{"formula": "monoclinic Ga2O3", "case": "Ni_Ga defect, Wyck. 4i, x/a = 0.34, y/b = 0, z/c = 0.19", "xc": "r²SCAN with HSE06 band edges", "emission width at 300 K (hole capture at charge -1) [eV]": 0.60}
{"formula": "As4 Ba3 Zn2(010)", "sg": "C2/m, no. 12", "case": "top layer As4 Ba3 Zn2, then As4 Ba3 Zn2", "xc": "r²SCAN+rVV10", "tensile surface stress averaged over directions [N/m]": 0.4}
{"formula": "Rh1 Sb1 Sr1(001)", "sg": "P21/c, no. 14", "case": "top layer Sb, then Sr", "xc": "r²SCAN+rVV10", "tensile surface stress averaged over directions [N/m]": 1.3}
{"formula": "rocksalt HfN", "case": "dilute-limit Cu incorporation", "xc": "r²SCAN", "remark": "it replaces Hf; with a chemical potential of -1.16 eV for the replaced atom", "heat of solution from its element [eV]": 2.16}
{"formula": "Cd2 Hg2 Se5 Zn1(1110)", "sg": "I-4m2, no. 119", "case": "top layer Cd2 Hg2 Se5 Zn1, then Cd2 Hg2 Se5 Zn1, from the bulk band edges", "xc": "r²SCAN+rVV10", "ionization potential [eV]": 5.6}
{"formula": "As3 Be2 P1 Sn2(001)", "sg": "C2, no. 5", "case": "top layer a half layer of As, then Sn, from the bulk band edges", "xc": "HSE", "ionization potential [eV]": 4.9}
{"formula": "La1 Se2(10-1)", "sg": "P21/c, no. 14", "case": "top layer La, then Se", "xc": "r²SCAN+rVV10", "surface energy [J/m2]": 0.9}
{"formula": "anti-K2NiF4-type K4OBr2(001)", "case": "top layer K, then Br", "xc": "r²SCAN+rVV10", "surface energy [J/m2]": 0.2}
{"formula": "K2 O3 Te1", "sg": "P-3, no. 147", "case": "N_O defect", "xc": "r²SCAN with HSE06 band edges", "unpaired electrons (charge +3)": 2, "unpaired electrons (charge +2)": 1, "unpaired electrons (charge +1)": 0.00, "unpaired electrons (charge 0)": 1, "unpaired electrons (charge -1)": 0.00}
{"formula": "Bi1 Cu1 Pd1 S3(100)", "sg": "P212121, no. 19", "case": "top layer Bi, then a half layer of S, Bi, Cu, 2 Pd, Cu and 6 S", "xc": "r²SCAN", "tensile surface stress averaged over directions [N/m]": -0.1}
{"formula": "zincblende SiGe", "case": "(P_Ge–V_Si) defect complex, long-range-ordered alloy", "xc": "r²SCAN", "remark": "at or just beyond a band edge in HSE06", "transition level above valence band (-2/-3) [eV]": 0.91}
{"formula": "arsenopyrite-type RuSbS", "case": "V_S defect", "xc": "HSE", "transition level above valence band (-1/-2) [eV]": 0.79, "transition level below conduction band (-1/-2) [eV]": 0.75}
{"formula": "orthorhombic perovskite CaHfO3(010)", "case": "top layer CaO, then O, from the bulk band edges", "xc": "HSE", "electron affinity [eV]": -0.5}
{"formula": "orthorhombic Mo2C", "case": "dilute Sr_Mo defect", "xc": "r²SCAN", "remark": "with a chemical potential of -0.08 eV for the replaced atom", "heat of solution from its element [eV]": 3.77}
{"formula": "Ga1 S1", "sg": "P-6m2, no. 187", "case": "Se_S defect, Wyckoff 2i, x = 2/3, y = 1/3, z = 0.15, growth conditions giving the defect its lowest formation energy", "xc": "r²SCAN+rVV10 with HSE06 band edges", "formation energy with Fermi level at valence band top (charge 0) [eV]": 0.04}
{"formula": "Cl4 K2 Pd1(100)", "sg": "P4/mmm, no. 123", "case": "top layer a half layer of K, then 2 Cl, from the bulk band edges", "xc": "r²SCAN+rVV10", "electron affinity [eV]": 3.1}
{"formula": "Sc1 Si1 Te3", "sg": "P-31m, no. 162", "xc": "r²SCAN+rVV10", "calculated layer band gap [eV]": 0.92, "calculated layer least direct gap [eV]": 1.30, "calculated layer band gap with spin-orbit coupling [eV]": 0.67}
{"formula": "HfO2", "sg": "Pca21", "case": "Al migration by the interstitial mechanism, polar orthorhombic, charge +3", "xc": "HSE", "remark": "1 of the search's elastic bands or relaxations gave no result, which could hide a lower path", "migration barrier (along [0 0 1]) [eV]": 2.26}
{"formula": "Ba2 Ga1 Te5 Y1", "sg": "Cmc21, no. 36", "case": "La_Ba defect, Wyck. 4a, frac. coords. 0 0.13 0.36", "xc": "HSE", "transition level above valence band (+1/0) [eV]": 1.06, "transition level below conduction band (+1/0) [eV]": 0.02}
{"formula": "AgHg2InS4", "sg": "I-42m", "case": "(001) surface, ending in half a plane of Hg over 2 S", "xc": "r²SCAN+rVV10", "outer atoms move out from slab middle (Hg) [Å]": -1.22}
{"formula": "As1 Ba1 F1 Mn1", "sg": "P4/nmm, no. 129", "case": "V_As^{×} defect, As-rich", "xc": "r²SCAN", "unrelaxed formation energy [eV]": 4.09, "change of net moment [μB]": 1}
{"formula": "CuAu-type InGaAs2", "case": "(Sn_In–H_i) defect complex, long-range-ordered alloy", "xc": "HSE", "binding energy (positive if they attract) (Fermi level at the valence band's top) [eV]": -0.28, "binding energy (positive if they attract) (Fermi level at mid-gap) [eV]": -0.28, "binding energy (positive if they attract) (Fermi level at the conduction band's bottom) [eV]": -0.01, "binding energy (positive if they attract) (between neutral defects) [eV]": -0.01}
{"formula": "anatase TiO2", "sg": "I41/amd, no. 141", "case": "(Al_Ti–Y_Ti) defect complex", "xc": "HSE", "remark": "the host may rearrange around Al_Ti–Y_Ti(+1); a lower state of Al_Ti–Y_Ti(+1) may be missing; the host may rearrange around Y_Ti(+1)", "binding energy (positive if they attract) (Al_Ti(0) + Y_Ti(+1) → Al_Ti–Y_Ti(+1)) [eV]": 0.85}
{"formula": "K2(OH)Br", "sg": "P21/m", "case": "(100) surface, ending in O over 2 K, from the bulk band edges", "xc": "r²SCAN", "ionization potential [eV]": 4.9}
{"formula": "Ba2CaSi2O6", "sg": "R-3m", "case": "(01-15) surface, ending in BaO over SiO2, from the bulk band edges", "xc": "r²SCAN", "ionization potential [eV]": 5.0}
{"formula": "Ga1 O1 Zr3(130)", "sg": "Cmcm, no. 63", "case": "top layer Ga, then Zr", "xc": "r²SCAN", "tensile surface stress averaged over directions [N/m]": 2.1}
{"formula": "beta-Si3N4", "sg": "P63/m", "case": "Au on Si's site", "xc": "DD-RSH-CAM", "zero phonon line (hole capture at charge -3) [eV]": 4.13, "relaxation energy (hole capture at charge -3) [eV]": 1.01, "mean phonon energy (hole capture at charge -3) [meV]": 68, "classical barrier to nonradiative capture (hole capture at charge -3) [eV]": 2.39, "emission peak if radiative (hole capture at charge -3) [eV]": 3.12, "emission width at 300 K (hole capture at charge -3) [eV]": 0.66}
{"formula": "B1 Ba1 La1 S4(001)", "sg": "P21/m, no. 11", "case": "top layer Ba, then S", "xc": "r²SCAN", "outer atoms move out from slab middle (Ba) [Å]": -0.36}
{"formula": "wurtzite BeO", "case": "(V_O–V_O) defect complex", "xc": "HSE", "metastable transition level above valence band (+3/+2) [eV]": 2.77, "metastable transition level below conduction band (+3/+2) [eV]": 6.81, "metastable transition level above valence band (-2/-3) [eV]": 8.86, "metastable transition level below conduction band (-2/-3) [eV]": 0.72}
{"formula": "SbP2O6", "sg": "Cmcm", "case": "(110) surface, ending in O over P", "xc": "r²SCAN", "outer atoms move out from slab middle (O) [Å]": -0.14}
{"formula": "Ir3 Mg1 Sb3 Ta2", "sg": "Cc, no. 9", "case": "V_Mg defect", "xc": "r²SCAN with HSE06 band edges", "transition level above valence band (0/-1) [eV]": 0.05, "transition level below conduction band (0/-1) [eV]": 1.47, "transition level above valence band (-1/-2) [eV]": 0.23, "transition level below conduction band (-1/-2) [eV]": 1.30}
{"formula": "Br6 Cd1 Rb4(01-12)", "sg": "R-3c, no. 167", "case": "top layer a half layer of Rb, then Br, from the bulk band edges", "xc": "r²SCAN+rVV10", "electron affinity [eV]": 1.2}